Computed values

We ran DFT (r2SCAN) on vanadium aluminum carbide (P63/mmc, no. 194) (MAX phase, relaxed shear along [1-100] on (0001)) and found that its strain normal to the plane (at 13.1% shear strain) is 1.8 % and its strain normal to the plane (at 14% shear strain) is 2.0 %.
We ran PBEsol on r²SCAN geometries on the Rh interstitial in divanadium nitride (P-31m, no. 162) (remark: not checked against measurements) and found that its solution energy (against bulk Rh) is 4.50 eV.